crystal & space group & case & theory & remark & result & observed \\
\hline
Cr0.5Ta0.5Si2 & P6_222 & random solid solution & DFT (r2SCAN) & - & mixing energy 71.3 meV per atom; interaction parameter Ω 0.856 eV per shared site; net spin magnetic moment per atom 0.02 μB per atom; density ρ 7.28 g/cc; volume in excess of the Vegard's law prediction 1.4 % & - \\
Ba2Zn3As2O2 & I4/mmm & (101) surface, ending in half a plane of ZnO over As & DFT (r2SCAN) & - & Δz of surface Zn (positive away from the slab center) -0.31 Å; Δz of surface O (positive away from the slab center) -0.22 Å & - \\
In2Te5(I) & - & Va_Te⁰ center, Wyckoff position 4a at (0.49, 0.27, 0.74), Te-rich limit & r2SCAN+rVV10 & - & unrelaxed formation energy E_f 1.86 eV; net moment change 0.0 μ_B & - \\
MgO & - & C_O center & DD-RSH-CAM & - & ZPL energy for hole capture by the -1 charge state 5.21 eV; Franck–Condon shift for hole capture at charge -1 1.24 eV; mean phonon energy E_ph for capture of a hole by the -1 charge state 74 meV; lower bound on the HR factor for hole capture at charge -1 16.8; ΔE_b (classical, nonradiative hole capture, q = -1) 3.19 eV; free-to-bound emission peak (radiative hole capture, initial q = -1) 3.97 eV & - \\
IrF4 & Fdd2 & neutral F vacancy, site 16b at 0.12 0.42 0.72, F-rich & DFT (r2SCAN) & - & formation enthalpy 3.1 eV & - \\
monoclinic HgZn2Te3 & Cc & Te_Hg center, optimal growth conditions for forming the defect & r2SCAN+rVV10 with HSE06 band edges & - & midgap formation energy 1.79 eV & - \\
monoclinic Sn2TeSe6 & C2/m & Te_Sn center, optimal growth conditions for forming the defect & r2SCAN+rVV10 with HSE06 band edges & further charges may be stable & midgap formation energy 0.03 eV & - \\
hexagonal close-packed Ti & - & isolated Si impurity & DFT (r2SCAN) & it replaces Ti & enthalpy of solution from the pure element -1.55 eV; solution energy referenced to the solute chemical potential at saturation 0.60 eV; volume change -7.3 Å³ per solute atom; strongest solute–vacancy binding energy among neighboring sites 0.13 eV & - \\
monoclinic Nb2SiSe4(0 0 1) slab & P2_1/c & top layer 2 Se, then Nb2Si, from the bulk band edges & r2SCAN+rVV10 & - & CBM depth below vacuum 4.5 eV & - \\
Sr3TeS2 & Immm & N on Te's site, in the growth that favours it most & r2SCAN+rVV10 with HSE06 band edges & - & ΔE_f(q = +1) with the Fermi energy at the VBM 1.51 eV; ΔE_f(q = 0) with the Fermi energy at the VBM 1.74 eV; ΔE_f(q = -1) with the Fermi energy at the VBM 2.88 eV & - \\
hexagonal BaAl2O4(0001) slab & P6_3 & top layer BaO, then Ba3O3, from the bulk band edges & DFT (r2SCAN) & - & ionization potential (IP) 5.2 eV & - \\
ZrO2 & Pca21 & Cu on Zr's site & r2SCAN with HSE06 band edges & further charges may be stable & 300 K emission peak width (FWHM) for capture of a CBM electron by the -1 charge state 0.55 eV & - \\
rhombohedral ordered Ga0.5Al0.5F3(01-12) slab & R-3 & top layer F, then 2 F, from the bulk band edges & hybrid DFT (HSE06) & - & CBM depth below vacuum 4.4 eV & - \\
HfZrO4 & Pc & La on Zr's site next to Sc on Hf's site, an ordered alloy & hybrid DFT (HSE06) & - & (0/2-) CTL above the VBM 1.27 eV; (0/2-) CTL below the CBM 4.31 eV & - \\
huntite (CaMg3(CO3)4) & - & Al_Mg center & r2SCAN with HSE06 band edges & - & PL FWHM (300 K, hole capture, initial charge 0) 1.20 eV & - \\
monoclinic ScWN3 & P2_1/m & electron self-trapping & DFT (r2SCAN) & no self-trapped carrier was found & trapping energy E_trap 0.00 eV & - \\
tetragonal Sc2MgGa2(1 1 0) slab & P4/mbm & top layer 2 Mg, then Sc and, on the other side, top layer Sc, then Ga & DFT (r2SCAN) & - & mean E_surf 1.48 J/m2; half the trace of the mean surface stress tensor (tensile positive) 0.4 N/m & - \\
cubic Y2O3 & Ia-3 & F on O's site next to Zr on Y's site & DFT (r2SCAN) & - & (2+/1+) CTL above the VBM 3.76 eV; (1+/0) CTL above the VBM 3.96 eV; (0/1-) CTL above the VBM 4.51 eV; (1-/2-) CTL above the VBM 4.80 eV & - \\
GaN & - & (Fe_Ga + Ga_i) complex & DFT (r2SCAN) & Fe_Ga–Ga_i(+3) has rearranged away from the named sites; Fe_Ga–Ga_i(+2) has rearranged away from the named sites & (3+/2+) CTL above the VBM -0.10 eV & - \\
Mg & Im-3m & (110) surface, ending in Mg over Mg & DFT (r2SCAN) & - & work function Φ 3.8 eV & Mg (P63/mmc): work function = 3.68 eV (polycrystal, photoelectric) \\
2H-MoSeS & P6_3mc & H_i center, optimal growth conditions for forming the defect & r2SCAN+rVV10 with HSE06 band edges & - & midgap formation energy 1.90 eV & - \\
rhombohedral LaAlO3 & R-3c & Zr_La center & r2SCAN with HSE06 band edges & - & (1+/0) CTL above the VBM 4.45 eV; (1+/0) CTL below the CBM 0.87 eV; (0/1-) CTL above the VBM 5.29 eV; (0/1-) CTL below the CBM 0.02 eV & - \\
rhombohedral ordered Hg0.5Cd0.5O & R-3m & Va_Cd center & hybrid DFT (HSE06) & further charges may be stable & (0/2-) CTL above the VBM 0.90 eV; (0/2-) CTL below the CBM 1.02 eV & - \\
anatase TiO2 & I41/amd & Al on Ti's site next to N on O's site & hybrid DFT (HSE06) & shallow levels aren't counted & lowest stable charge state -2 e & - \\